1. As2Te3 (space group C2/m): HSE06+D3 formation enthalpy -0.01 eV per atom [observed: formation enthalpy = -38 kJ/mol, or -0.0788 eV/atom]
2. Ti3NiPd2O (space group Fd-3m): r²SCAN formation enthalpy -1.11 eV per atom
3. As2Te5 (space group Fdd2): r²SCAN+rVV10 formation enthalpy 0.11 eV per atom
4. CaSn6Os2F6 (space group Fm-3m): r²SCAN formation enthalpy -1.73 eV per atom
5. K2ZnSnSe4 (space group I-42m): r²SCAN formation enthalpy -1.00 eV per atom
6. Ti4NbC3N2 (space group R-3m): r²SCAN formation enthalpy -1.33 eV per atom
7. Mg2Ga2WO4(OH)2Se2 (space group P3m1): r²SCAN+rVV10 formation enthalpy -1.82 eV per atom
8. SiSe2 (space group I-42d): r²SCAN formation enthalpy -0.51 eV per atom [observed: SiSe2 (phase not stated): formation enthalpy = -177.6 kJ/mol (single crystal, 298.15 K, fluorine combustion calorimetry)]
9. Li4Al3Ti3Nb5O25 (space group Cm): r²SCAN formation enthalpy -2.94 eV per atom
10. MgZnGe2As4 (space group P222_1): r²SCAN formation enthalpy -0.28 eV per atom
11. Sr3RhH4O (space group P4/mmm): r²SCAN+rVV10 formation enthalpy -1.04 eV per atom
12. ScMg7N2 (space group P-3m1): GGA-PBEsol formation enthalpy -0.58 eV per atom
13. Ta2O3F3 (space group C2/c): r²SCAN formation enthalpy -3.23 eV per atom
14. Cu2AlTe2I (space group I-4m2): r²SCAN formation enthalpy -0.34 eV per atom
15. Cs2MnZrTa2O6F6 (space group C2/m): r²SCAN+U+rVV10 formation enthalpy -3.27 eV per atom
16. RuPdAl2 (space group P4/mmm): r²SCAN formation enthalpy -0.90 eV per atom
17. NaCaTi2W2Co4GeAs5 (space group Pm): r²SCAN formation enthalpy -0.54 eV per atom
18. ZnGa2GeAs4 (space group I-4): r²SCAN+rVV10 formation enthalpy -0.32 eV per atom
19. Bi2CoMnO6 (space group R3): r²SCAN+U formation enthalpy -1.50 eV per atom
20. YThB5 (space group P2_1/c): r²SCAN formation enthalpy -0.60 eV per atom
21. Mg2TeSe (space group P63/mmc): r²SCAN+rVV10 formation enthalpy -1.21 eV per atom
22. Nb3TeIBr3Cl3 (space group P-3m1): r²SCAN+rVV10 formation enthalpy -1.23 eV per atom
23. Rb2In2Sb2I (space group I4/mmm): GGA-PBEsol formation enthalpy -0.56 eV per atom
24. Cu2MgHfO4 (space group C2/m): r²SCAN+U formation enthalpy -2.39 eV per atom